When Fe₄Co₃ in No. 146 is calculated with DFT-r2SCAN (remark: doubtful: it includes the strain energy of another functional's geometry), the heat of formation is 0.0 eV per atom.

We ran PBE+U on Sr₃GdMn₄O₁₂ in No. 6 and found that its heat of formation is -2.6 eV per atom.

We ran DFT-r2SCAN on Mg₃Sb₂ in No. 164 and found that its heat of formation is -0.5 eV per atom. In experiments on it, the formation enthalpy is -68.1 kcal/mol.

We ran DFT-PBEsol on Sr₆N₂PSb in No. 123 and found that its heat of formation is -0.9 eV per atom.

We ran DFT-PBE on RuRhCo₂ in No. 8 and found that its heat of formation is 0.1 eV per atom.

We ran DFT-PBEsol on YNi in No. 221 and found that its heat of formation is -0.4 eV per atom.

We ran DFT-PBE on Ca₂GaVO₆ in No. 14 and found that its heat of formation is -2.5 eV per atom.

When BiSb3Se2Te4 in R3m is calculated with PET-OMat-S+D3(BJ) (machine-learned potential), the heat of formation is -0.2 eV per atom.

When Al₃P₂As in No. 44 is calculated with PBEsol+D3, the heat of formation is -0.5 eV per atom.

We ran DFT-PBE on a sheet of SnBi2Te4 and found that its heat of formation is -0.2 eV per atom.

When MgZn₆O₇ in No. 8 is calculated with SevenNet-0 (machine-learned potential), the heat of formation is -1.6 eV per atom.

When Ca₃Zn₂O₅ in No. 166 is calculated with DFT (LDA) (remark: doubtful: it includes the strain energy of another functional's geometry), the heat of formation is -2.7 eV per atom.

We ran SCAN on Al₃PAsSb in No. 156 and found that its heat of formation is -0.5 eV per atom.

We ran DFT-PBEsol on cotunnite-type MgH₂ and found that its heat of formation is -0.2 eV per atom. In experiments on MgH2 (rutile type, P42/mnm), the formation enthalpy is -74.5 kJ/mol (298 K).

When InSbSe2Te in R3m is calculated with PBE+D3(BJ), the heat of formation is -0.3 eV per atom.

When CsLiCdF₄ in No. 123 is calculated with DFT-r2SCAN (remark: doubtful: it includes the strain energy of another functional's geometry), the heat of formation is -2.5 eV per atom.